When Au4TeSe5 [I4/m] is calculated with DFT (PBEsol), the E_form is 0.02 eV/atom.
We ran DFT-LDA on B₂AsN [P-4m2, No. 115] (+1.5% equibiaxial strain in (001)) and found that its calculated bandgap is 0.00 eV.
When tetragonal Pt₂Si (ε_[001] = +2%, uniaxial) is calculated with DFT (PBEsol), the density of states within about 0.2 eV of the Fermi energy is 0.243 states/eV per atom, the mean magnitude of the group velocity on the Fermi surface is 10.92 10⁵ m/s, the Drude plasma energy ħω_p averaged over directions is 7.313 eV, the ωp (basal plane) is 6.133 eV, the Drude ħω_p (c-axis component) is 9.230 eV and the direction-averaged ρλ is 10.96 10⁻¹⁶ Ω m².
We ran PET-MAD-S 1.6 (machine-learned potential) on InGa₃AsSb₃ [Cm, No. 8] and found that its lowest q = 0 optical phonon frequency ν_opt (minus sign if imaginary) is 28.60 cm^-1.
When LaPtAsF [P4/nmm, No. 129] is calculated with PET-MAD-S 1.6 (machine-learned potential) (remark: doubtful: it relaxed to a cell whose proportions differ from the given one's by over 8%), the lowest q = 0 optical phonon frequency ν_opt (minus sign if imaginary) is -38.34 cm^-1.
We ran r2SCAN meta-GGA on BaSrTiSe₄ [P2₁/m, No. 11] and found that its E_form is -1.93 eV/atom.
We ran HSE06 hybrid DFT on Li₂RbPS₄ [I-42m, No. 121] and found that its calculated bandgap is 3.61 eV.
We ran r2SCAN+D3(BJ)-ATM on NbVO₅ [P2₁/m, No. 11] (remark: doubtful) and found that its harmonic mean of the directional hole effective masses is 2.200 m₀.
When 1T-PtTe₂ is calculated with DFT-LDA, the lowest q = 0 optical phonon frequency ν_opt (minus sign if imaginary) is 103.1 cm^-1.
We ran Stillinger-Weber (force field) on HgZn₄Te₅ [I-4m2, No. 119] and found that its lowest q = 0 optical phonon frequency ν_opt (minus sign if imaginary) is 35.98 cm^-1.
When CdAl₂Te₄ [P-42m, No. 111] (in the unit cell of ZnAl₂Te₄) is calculated with HSE06 hybrid DFT, the calculated minimum direct energy gap is 2.249 eV.
When In4GaAl3P8 [P-4m2] is calculated with PET-OMat-S (machine-learned potential) (remark: without LO-TO splitting), the highest Γ-point phonon frequency is 430 cm^-1.